- TaTiCo$_4$Al$_{10}$ [C2/m, #12]: DFT-PBEsol (remark: doubtful: the cell and its end members may not have kept one structure) energy of mixing from TiCo2Al5 and TaCo2Al5 in the P2/m structure 0.146 meV/atom